Calculated properties

GeBiSbTe4 in R3m, #160 by r2SCAN+rVV10 (remark: doubtful: it includes the strain energy of another functional's geometry) -> formation energy -0.1 eV/atom
ZrMoN2 in P-6m2, #187 by PET-OMAD-S (machine-learned potential) -> formation energy -1.1 eV/atom
Nb3AsP2 in Cm, #8 by PBEsol -> formation energy -1.0 eV/atom
Sn3ZnO4 in Pm-3m, #221 by MACE-MPA-0 (machine-learned potential) -> formation energy -0.9 eV/atom
Sn2GeSi5 in Cm, #8 by PBEsol -> formation energy 0.1 eV/atom
B20 MnSi in P213 by PBE -> formation energy -0.5 eV/atom [measured: formation enthalpy = -14.48 kcal/mol (298 K)]
HfTiSi8C10 in Cm, #8 by MACE-MPA-0 (machine-learned potential) -> formation energy -0.1 eV/atom
Zn4CdHgS6 in Pm by WC (remark: doubtful: it includes the strain energy of another functional's geometry) -> formation energy -0.7 eV/atom
AgAlCl4 in C2/m, #12, 2D slab, 1-layer slab by PBE+D3(BJ) -> formation energy -1.2 eV/atom
CaCu5-type GdCo5 by MACE-MPA-0 (machine-learned potential) (remark: not the ground state) -> formation energy -0.1 eV/atom
GaTe in I4/mcm, #140 by LDA -> formation energy -0.2 eV/atom [measured: GaTe (C2/m): formation enthalpy = -78 kJ/mol, or -0.40421 eV/atom (298 K, calorimetry)]
PbHgS2 in R3m, #160 by MACE-MPA-0 (machine-learned potential) -> formation energy -0.3 eV/atom
ilmenite-type MgGeO3 by PBE -> formation energy -2.1 eV/atom [measured: MgGeO3 (phase not stated): formation enthalpy = -1208.3 kJ/mol (298 K)]
defect chalcopyrite ZnGa2Te4 in I-4, #82 by r2SCAN+D3(BJ) (remark: doubtful: it includes the strain energy of another functional's geometry) -> formation energy -0.4 eV/atom
InAl3As2Sb2 in Pm, #6 by LDA -> formation energy -0.3 eV/atom
Ti3CN2 in P-3m1, #164 by vdW-DF-cx (remark: doubtful: it includes the strain energy of another functional's geometry) -> formation energy -1.7 eV/atom